First-principles data

When the reaction Mo(CH2CHCH2)Cp(CO)2* → Mo(cyclo[CCHCHCHCH])(CH2CHCH2)(CO)2* + H* on Mo(110) precovered with 4.6 H per nm² (1.75 nm² of surface per periodic cell) is calculated with harmonic transition-state theory on rev-vdW-DF2 (remark: this method missed its lab check on clean surfaces' barriers; the barrier may be far too high, as the path may not begin at the reactant's lowest pose; may be too fast, as any rise to the separated fragments isn't counted), the log₁₀ of the reaction probability per gas-surface collision at 300 °C, without blocking by the layer is 0.0.
We ran r2SCAN-D4//ωB97X-D3(BJ) on the gas-phase dissociative electron attachment e⁻ + Fe(CO)4(SMe2) → Fe(CO)3(SMe2)⁻ + CO (remark: not checked against measurements; the double hybrid and the other functionals disagree) and found that its minimum energy thermochemically required for the reaction at 0 K is 0.05 eV.
When BOC(CH3)(CHC(CH3)(O))* → acac* + B* on the Rh(211) surface (acac: acetylacetonate) is calculated with r2SCAN+rVV10//rev-vdW-DF2 (remark: the same calculation in rev-vdW-DF2 missed its lab check; the slab's lower magnetic state isn't used), the forward activation barrier from the adsorbed reactant is 1.30 eV.
When the gas-phase DEA reaction TiBr4 + e⁻ → TiBr3 + Br⁻ is calculated with r2SCAN-D4//ωB97X-D3(BJ) (remark: not checked against measurements), the minimum energy thermochemically required for the reaction at 0 K is 0.19 eV.